[r²SCAN] Cr2Co3Ir3 (Fmmm, no. 69) (remark: doubtful: the cell and its end members may not have kept one structure): ΔE_mix vs. Pm-3m CrIr3 and Pm-3m CrCo3 = -109.6 meV atom⁻¹